Simulation summary

## Pb2Cu2O7 (Fd-3m)
r2SCAN+U results
energy gain of the lowest magnetic state found (collinear or noncollinear) over the trial's own order: 0.0 meV per magnetic atom
energy lowering due to spin noncollinearity with the structure frozen: 0.0 meV per magnetic atom
E(lowest collinear) − E(noncollinear): 0.0 meV per magnetic atom
energy lowering from the most stable planar or collinear to a non-coplanar spin structure: 0.0 meV per magnetic atom
E<sub>FM</sub> − E<sub>min</sub> (minimum over collinear and non-collinear orders): 51 meV per magnetic atom
net magnetization after relaxing the spin orientations: 0.00 T